Calculated properties

- AlMnSi (#129): hybrid DFT (HSE06) electronic DOS in a window of about ±0.4 eV centered on the Fermi energy 0.303 states/eV per atom, DOS spin polarization near EF -36.01 %, maximum spin magnetic moment on a single atom 3.585 μB
- ZnAg₃Sc₂Mg₂ (#115), Cd-for-Mg substitution, doped with 25% cadmium: hybrid DFT (HSE06) electronic DOS in a window of about ±0.4 eV centered on the Fermi energy 0.477 states/eV per atom
- PtMgTe (#216), Se-for-Te substitution, 1 out of 8: revTPSS electronic DOS in a window of about ±0.4 eV centered on the Fermi energy 0.186 states/eV per atom
- W₃TaS₈ (#44), neutral vacant W site (site 1 of 2), supercell size: 24 atoms: HSE06+D3(BJ) electronic DOS in a window of about ±0.4 eV centered on the Fermi energy 0.211 states/eV per atom